Computed values

We ran PBEsol on F₆IrZn (space group R3̄) and found that its magnetization M is 0.1 μB per atom.
We ran LDA on BiSbU (space group P4/nmm) (biaxially strained by +3.6% in the (001) plane) and found that its calculated E_gap is 0.0 eV.
We ran LAK on stishovite (SiO2) (space group P42/mnm) (remark: doubtful: it includes the strain energy of another functional's geometry) and found that its formation energy from the elements is -2.8 eV atom⁻¹. When SiO2 (P42/mnm) is measured, the formation enthalpy is -874.4 kJ/mol (stishovite, 298 K).
We ran r2SCAN on Au₅CoFePt (space group Pmm2) and found that its D(E) averaged from about 0.2 eV below to about 0.2 eV above E_F is 0.490 states/eV per atom, its spin polarisation of the electronic states near the Fermi level is -50.49 % and its max. atomic spin moment m_s is 3.229 μB.
When CaO₅Te₂ (space group C2/c) is calculated with HSE06, the calculated E_g (direct) is 4.493 eV.
When CoGe₂Y (space group Cmcm) is calculated with PBEsol, the volume is 17 Å³ per atom.
When Al₂As₃In₄N₃ (space group P3m1) is calculated with r2SCAN+D4, the D(E) averaged from about 0.4 eV below to about 0.4 eV above E_F is 0.100 states/eV per atom.
We ran HSE06 on C₄Cr₂HfTa (space group P2/m) (remark: not the ground state) and found that its D(E) averaged from about 0.2 eV below to about 0.2 eV above E_F is 0.224 states/eV per atom, its spin polarisation of the electronic states near the Fermi level is 60.72 %, its Voigt–Reuss–Hill shear modulus is 192.6 GPa, its Young's modulus E in the Hill approximation is 459.9 GPa, its max. atomic spin moment m_s is 2.546 μB and its Hill-averaged Poisson ratio is 0.194.
We ran PBEsol+SOC on UCuSb (space group P63/mmc) (remark: doubtful: this method may have relaxed the cell to another structure than the given one) and found that its D(E) averaged from about 0.2 eV below to about 0.2 eV above E_F is 1.519 states/eV per atom.
When Hf₂O₈TiV (space group C222) (biaxially strained by -1% in the (100) plane) is calculated with r2SCAN (remark: doubtful: the cells may be in different spin or electronic states, so their differences needn't come from the stated change), the min. V–1NN distance is 1.949 angstrom and the longest center-to-vertex distance in the V coordination polyhedron is 1.949 angstrom.
When Mg4Cd3Se5Te2 (space group R3m) is calculated with SevenNet-l3i5 (machine-learned potential), the bulk modulus K is 57 GPa.
We ran LAK on CoGe₈IrPd₂ (space group C2) (at p = 6 GPa) and found that its D(E) averaged from about 0.4 eV below to about 0.4 eV above E_F is 0.256 states/eV per atom.
When CoGaSc₂ (space group P4/mmm) is calculated with HSE06, the D(E) averaged from about 0.2 eV below to about 0.2 eV above E_F is 0.327 states/eV per atom, the spin polarisation of the electronic states near the Fermi level is -5.76 % and the max. atomic spin moment m_s is 1.693 μB.
We ran r2SCAN on Ta2MoSiC4 (space group P3m1) and found that its crystallographic density D_x is 8.595 g/cc, its nearest-neighbor distance averaged over all atoms is 1.982 angstrom, its lattice parameter a is 3.272 angstrom and its Ta-site bond length averaged over the 4 nearest neighbours is 2.063 angstrom.
When ordered VSi₀.₅Ge₀.₅ (space group Fm3̄m) (at p = 12 GPa) is calculated with PET-MAD-S 1.6 (machine-learned potential), the volume is 13 Å³ per atom.
We ran LDA+U on Mg₃MnO₄ (space group Cmmm) and found that its max. atomic spin moment m_s is 4.558 μB.
We ran PBEsol on BIr (space group Cmcm) and found that its D(E) averaged from about 0.2 eV below to about 0.2 eV above E_F is 0.117 states/eV per atom.
We ran PET-OMAD-S (machine-learned potential) on ordered In₀.₅Al₀.₅Te (space group R3m) and found that its bulk modulus K is 40 GPa.
We ran HISS on Mo₃NiW₂ (space group Cm) and found that its D(E) averaged from about 0.2 eV below to about 0.2 eV above E_F is 0.498 states/eV per atom.
When CuNbSe₃ (space group R3̄) is calculated with EV93, the D(E) averaged from about 0.2 eV below to about 0.2 eV above E_F is 0.350 states/eV per atom.
When C₈H₈O₂Te₂ (space group P1̄) (biaxially strained by +1% in the (001) plane) is calculated with HSE06+D3, the lattice parameter a is 4.129 angstrom, the lattice constant b is 5.987 angstrom, the length of lattice vector c is 10.44 angstrom, the crystallographic density D_x is 2.582 g/cc, the nearest-neighbor distance averaged over all atoms is 1.240 angstrom and the min. Te–1NN distance is 2.066 angstrom.
We ran PBEsol on ordered Si₀.₅Ge₀.₅ (space group Pmma) and found that its bulk modulus K is 81 GPa.
We ran vdW-DF-cx on Ti2Au2C (space group R-3m) and found that its D(E) averaged from about 0.2 eV below to about 0.2 eV above E_F is 0.452 states/eV per atom.
When Li₅O₄Ru (space group C2/m) is calculated with HSE06, the magnetization M is 0.3 μB per atom.
We ran r2SCAN on Au₃W (space group Pmmn) and found that its lattice parameter a is 4.661 angstrom, its lattice constant b is 6.006 angstrom, its length of lattice vector c is 4.828 angstrom, its crystallographic density D_x is 19.04 g/cc, its nearest-neighbor distance averaged over all atoms is 2.768 angstrom and its min. W–1NN distance is 2.790 angstrom.
When Ag₂Cs₃I (space group P4/mmm) (under uniaxial strain of +3% in the [100] direction) is calculated with r2SCAN, the volume is 47 Å³ per atom.
When CaFeRaSe₆Sr (space group F4̄3m) is calculated with r2SCAN, the formation energy from the elements is -1.2 eV atom⁻¹.
We ran HSE06 on Pb3C (space group Cmme) and found that its D(E) averaged from about 0.2 eV below to about 0.2 eV above E_F is 0.331 states/eV per atom.
When Au₄In₃Sb (space group I4/mmm) is calculated with PET-OMat-S (machine-learned potential) (remark: without LO-TO splitting), the highest-frequency Γ mode without LO–TO splitting is 120 cm-1.
When C₆H₂B₂Cl₂Se₄ (space group P1̄) (biaxially strained by -1% in the (001) plane) is calculated with r2SCAN+D3(BJ), the lattice parameter a is 4.063 angstrom, the lattice constant b is 7.234 angstrom, the length of lattice vector c is 10.52 angstrom, the crystallographic density D_x is 2.641 g/cc, the nearest-neighbor distance averaged over all atoms is 1.528 angstrom and the min. Se–1NN distance is 1.895 angstrom.
We ran r2SCAN on Al₄Ca₂Ga₃Pd (space group P4̄m2) and found that its bulk modulus K is 72 GPa.
We ran HSE06 on In₃P₂Sb (space group I4/mmm) (at p = 3 GPa) and found that its D(E) averaged from about 0.2 eV below to about 0.2 eV above E_F is 0.375 states/eV per atom.